KDy(CO3)2 (C2/c), (001) surface, ending in O over O and O; r2SCAN (remark: 4f levels left out); occupied surface-state energy referenced to the valence band top 0.17 eV; tensile surface stress τ averaged over in-plane directions 1.3 N/m
merwinite (MgCa₃Si₂O₈), (100) surface, outermost layer O (out of CaO₂), subsurface CaO (out of CaO₂) and Si; r2SCAN; occupied surface-state energy referenced to the valence band top 1.03 eV; unoccupied surface-state position below the conduction band edge 0.94 eV; tensile surface stress τ averaged over in-plane directions 1.0 N/m
MnF5 (Pnma), (110) surface, ending in 2 F over 3 F; r²SCAN+rVV10 (remark: The electron affinity lies outside the usual range, so it may be wrong); occupied surface-state energy referenced to the valence band top 0.18 eV; tensile surface stress τ averaged over in-plane directions 0.2 N/m
(21-34)-oriented MoGd₆O₁₂ surface (R-3, No. 148), outermost layer GdO₂, subsurface Gd₄MoO₈; r2SCAN; occupied surface-state energy referenced to the valence band top 0.83 eV; tensile surface stress τ averaged over in-plane directions 0.2 N/m
(100)-oriented Fe₈Ba₆S₁₅ surface (I4/m, No. 87), outermost layer S, subsurface a half-occupied layer of Ba, 2 S and 2 Fe; r2SCAN; occupied surface-state energy referenced to the valence band top 0.12 eV; tensile surface stress τ averaged over in-plane directions 0.8 N/m
(001)-oriented Zn₃Cs₄F₁₀ surface (Cmce, No. 64), outermost layer a half-occupied layer of F, subsurface Zn; r2SCAN; occupied surface-state energy referenced to the valence band top 0.21 eV; tensile surface stress τ averaged over in-plane directions 0.0 N/m
(10-12)-oriented Mg₂SrP₂ surface (P-3m1, No. 164), outermost layer P, subsurface Mg; r2SCAN; occupied surface-state energy referenced to the valence band top 0.23 eV; tensile surface stress τ averaged over in-plane directions 0.1 N/m
KHoW2O8 (C2/c), (001) surface, ending in O over O and O; r2SCAN (remark: 4f levels left out); occupied surface-state energy referenced to the valence band top 0.44 eV; tensile surface stress τ averaged over in-plane directions 1.5 N/m
(100)-oriented Zn₄P₆N₁₂S surface (I-43m, No. 217), outermost layer a half-occupied layer of P, subsurface 2 Zn; r2SCAN; occupied surface-state energy referenced to the valence band top 1.18 eV; unoccupied surface-state position below the conduction band edge 2.38 eV; tensile surface stress τ averaged over in-plane directions 3.1 N/m
Mg2CdO3 (P-3m1), (10-10) surface, ending in O (out of MgO) over Mg (out of MgO) and CdO; r2SCAN; occupied surface-state energy referenced to the valence band top 1.49 eV; tensile surface stress τ averaged over in-plane directions 0.6 N/m
(010)-oriented Zr₂La₂O₇ surface (Cmc2₁, No. 36), outermost layer LaO, subsurface O; r2SCAN; occupied surface-state energy referenced to the valence band top 0.26 eV; tensile surface stress τ averaged over in-plane directions 0.4 N/m
(010)-oriented Zr₂WO₁₂P₂ surface (Pbcn, No. 60), outermost layer 2 O, subsurface 2 O (out of WO₂), W (out of WO₂) and 2 P; r2SCAN; occupied surface-state energy referenced to the valence band top 1.64 eV; unoccupied surface-state position below the conduction band edge 0.20 eV; tensile surface stress τ averaged over in-plane directions 0.4 N/m